DFT results

r²SCAN predicts that Al4Ga3PtSr2 in P-4m2 has a Sr 4d contribution to N(EF) in states per eV per Sr atom of 0.32, a Pt 5d contribution to N(EF) in states per eV per Pt atom of 0.22, a Ga 4s contribution to N(EF) in states per eV per Ga atom of 0.027, a Ga 4p contribution to N(EF) in states per eV per Ga atom of 0.25 and an Al 3p contribution to N(EF) in states per eV per Al atom of 0.21.
r2SCAN+U predicts that PuNb2O8 in C2/m has a heat of formation of -2.84 eV/atom.
r²SCAN predicts that Ca2InGa in P4/mmm (remark: metallic, and in good metals electrons carry most of the heat) has a bulk-to-shear modulus ratio of 1.60, a longitudinal elastic wave velocity (vl) of 4.18 km/s, a transverse speed of sound of 2.44 km/s, an average sound speed v_avg of 2.71 km/s, a TD of 271 K and a κph,min of 0.57 W m⁻¹ K⁻¹.
r²SCAN gives NbTaSn2S4 in P-6m2 a Sn 5s contribution to N(EF) in states per eV per Sn atom of 0.099, a Sn 5p contribution to N(EF) in states per eV per Sn atom of 0.26, a Ta 5d contribution to N(EF) in states per eV per Ta atom of 0.49, a Nb 4d contribution to N(EF) in states per eV per Nb atom of 0.52 and a S 3p contribution to N(EF) in states per eV per S atom of 0.078.
HSE06 predicts that V2YbK2RbO8 in P-3m1 has a calculated minimum direct energy gap of 4.83 eV.
r²SCAN predicts that HfNbMn2 in I4/mmm has an unscreened Drude plasma energy of 3.29 eV, a smallest eigenvalue of the unscreened plasma frequency tensor of 2.27 eV, a lowest bulk plasmon energy of 18.28 eV, a solar absorptance of an opaque sample of 40 %, a fraction of daylight transmitted by a 10-nm-thick film of 11 % and a width of the hyperbolic region of 0.00 eV.
r²SCAN predicts that Co2Eu2O2SeS in P3m1 has a magnetization M of 1.00 μB per atom.
r²SCAN predicts that Pd3RuLa4 in Pmm2 has a La 5d contribution to N(EF) in states per eV per La atom of 0.75, a La 4f contribution to N(EF) in states per eV per La atom of 0.066, a Ru 4d contribution to N(EF) in states per eV per Ru atom of 0.38 and a Pd 4d contribution to N(EF) in states per eV per Pd atom of 0.088.
r²SCAN gives K3Bi2V3O12 in C2/c a conduction-band density-of-states effective mass of 6.1 m0, an electron effective density of states (Nc) at room temperature of 3.8e+20 cm^-3, a splitting between the lowest and second-lowest conduction bands of 0.00 eV, an effective hole mass of 3.6 m0, a hole density-of-states effective mass of 5.5 m0 and a NV (300 K) of 3.3e+20 cm^-3.
r²SCAN gives Sn3Pd5Ca in Cmcm a closest Pd–Sn contact distance of 2.58 Å and a closest Ca–Pd contact distance of 3.32 Å.
r2SCAN+rVV10 predicts that GaBa2GeAs in Pmmn has a real dielectric function ε1(633 nm) of 12 and an imaginary part of the dielectric function at 633 nm of 10.
r²SCAN predicts that 119Sn Mössbauer spectroscopy of Sn3Al2Ca3 in Pnma has a mean IS (vs. CaSnO3 or SnO2) of 1.87 mm/s.
r2SCAN+U+rVV10 predicts that Fe2TlCs3Cl8 in C2 has a Fe spin moment magnitude (with SOC) of 3.48 Bohr magnetons.
r²SCAN gives AlAgZr2 in I4/mmm a Zr 4d electron count per atom (filled states) of 3.2, a Zr 4d-band center vs. EF (occupied states) of -1.57 eV, an Ag 4d electron count per atom (filled states) of 9.7, an Ag 4d-band center vs. EF (occupied states) of -5.27 eV, an Al 3p electron count per atom (filled states) of 2.5 and an Al 3p-band center vs. EF (occupied states) of -2.27 eV.
r²SCAN predicts that Al4Ga3Sr in P4/mmm has a maximum ρλ over the transport axes of 67.3 ×10⁻¹⁶ Ω m².
r2SCAN+U shifted to the HSE06 gap predicts that CeInCl4 in C2/c has a photon energy hν at the 1 per micron onset of direct absorption of 4.62 eV, a calculated E_onset − Eg of 0.55 eV, a photon energy hν at the 10 per micron onset of direct absorption of 6.01 eV, a direct absorption coefficient at 589 nm of 0.00 per μm and an ideal solar conversion efficiency of a 0.5 micron thick PV cell without phonon-assisted absorption of 0.0 %.